{"formula": "hafnium(IV) oxide", "sg": "No. 29", "case": "W on the Hf site (W_Hf), charge +1, spin 1/2, about C1 symmetry, nucleus: Hf with 7 O at 2.03 to 2.26 Å, 3.47 Å from the atom with the most spin", "xc": "DD-PBE0 on HSE06 geometries", "remark": "the electron may be partly the host's own", "Voronoi atomic spin population ρ [electrons]": 0.002}
{"formula": "β-trisilicon tetranitride", "case": "Hf–Mg defect pair (Hf_Si–Mg_Si), charge -1, spin 1/2, about Cs symmetry, nucleus: Si with 4 N at 1.64 to 1.77 Å, 3.43 Å from the atom with the most spin, mean of 2 alike", "xc": "DD-PBE0 on HSE06 geometries", "Voronoi atomic spin population ρ [electrons]": 0.000}
{"formula": "elemental silicon", "case": "Au–Se defect pair (Au_Si–Se_Si), charge +1, spin 1, about C3v symmetry, nucleus: Si with 4 Si at 2.35 to 2.36 Å, 5.92 Å from the atom with the most spin, mean of 6 alike", "xc": "r2SCAN on HSE06 geometries", "remark": "the ground state is unsure", "Voronoi atomic spin population ρ [electrons]": 0.036}
{"formula": "disilicon dinitride oxide", "sg": "No. 36", "case": "Co on the Si site (Co_Si), charge 0, spin 5/2, about C1 symmetry, nucleus: Si with 1 O at 1.62 Å and 3 N at 1.71 to 1.73 Å, 3.06 Å from the atom with the most spin", "xc": "r2SCAN on HSE06 geometries", "Voronoi atomic spin population ρ [electrons]": 0.016}
{"formula": "gallium monophosphide", "case": "Si–H defect pair (Si_Ga–H_i), charge +1, spin 1/2, about C3v symmetry, nucleus: Ga with 4 P at 2.35 to 2.36 Å, 5.68 Å from the atom with the most spin, mean of 3 alike", "xc": "r2SCAN on HSE06 geometries", "remark": "this charge is never the stable one", "Voronoi atomic spin population ρ [electrons]": 0.008}
{"formula": "3C-carborundum", "case": "Au on the Si site (Au_Si), 3C polytype, charge -1, spin 1, about C3v symmetry, nucleus: Si with 4 C at 1.83 to 1.89 Å, 3.16 Å from the atom with the most spin, mean of 3 alike", "xc": "DD-PBE0 on HSE06 geometries", "remark": "the ground state is unsure", "Voronoi atomic spin population ρ [electrons]": 0.003}
{"formula": "hexagonal La2O3", "sg": "P-3m1", "case": "Sn on La's site, charge -2, spin 1/2, about C1 symmetry, nucleus: La with 7 O at 2.32 to 2.81 Å, 4.03 Å from the atom with the most spin, mean of 2 alike", "xc": "PBEsol on HSE06 geometries", "remark": "this charge is never the stable one", "Voronoi atomic spin population ρ [electrons]": 0.007}
{"formula": "cubic yttrium sesquioxide", "case": "Hf–N defect pair (Hf_Y–N_O), charge -1, spin 1/2, on the Y site with 6 O at a mean 2.28 Å, about C1 symmetry, nucleus: Y with 6 O at 2.25 to 2.38 Å, 3.8 Å from the atom with the most spin", "xc": "PBEsol on HSE06 geometries", "Voronoi atomic spin population ρ [electrons]": 0.117}
{"formula": "α-quartz silicon(IV) oxide", "case": "Hf–Hf defect pair (Hf_Si–Hf_Si), charge +1, spin 1/2, about C1 symmetry, nucleus: Si with 4 O at 1.59 to 1.63 Å, 3.53 Å from the atom with the most spin", "xc": "HSE", "Voronoi atomic spin population ρ [electrons]": 0.000, "d-orbital spin population in the atom's PAW sphere [electrons]": 0.001}
{"formula": "corundum (aluminum(III) oxide)", "case": "Si–Si defect pair (Si_Al–Si_Al), charge +1, spin 1/2, about C1 symmetry, nucleus: O with 1 Si at 1.73 Å and 3 Al at 1.89 to 2.10 Å, 1.73 Å from the atom with the most spin", "xc": "r2SCAN on HSE06 geometries", "remark": "this charge is never the stable one", "Voronoi atomic spin population ρ [electrons]": 0.061}
{"formula": "ordered Hf0.5Zr0.5O2", "sg": "No. 7", "case": "Y–H defect pair (Y_Hf–H_i), polar orthorhombic phase, Hf and Zr in alternate (001) planes, charge -1, spin 1/2, about C1 symmetry, nucleus: Hf with 7 O at 2.06 to 2.20 Å, 3.38 Å from the atom with the most spin", "xc": "DD-PBE0 on HSE06 geometries", "remark": "this charge is never the stable one", "Voronoi atomic spin population ρ [electrons]": 0.043}
{"formula": "hafnon (hafnium(IV) silicate)", "case": "F–N defect pair (F_O–N_O), charge +1, spin 1/2, about Cs symmetry, nucleus: Hf with 6 O at 2.05 to 2.24 Å, 1 N at 2.19 Å and 1 F at 2.61 Å, 2.19 Å from the atom with the most spin", "xc": "DD-PBE0 on HSE06 geometries", "Voronoi atomic spin population ρ [electrons]": -0.004}